DFT results

| compound | symmetry | system | functional | remark | result |
|---|---|---|---|---|---|
| Re3S4TaTe4 | R3m | As at the S position (next to 3 Re), 1 of 16 replaced | mBEEF | - | DOS within ~0.4 eV of EF 0.373 states/eV per atom |
| BiSb3SeTe5 | - | nanosheet | revTPSS | doubtful | conduction band minimum below the vacuum level 4.33 eV |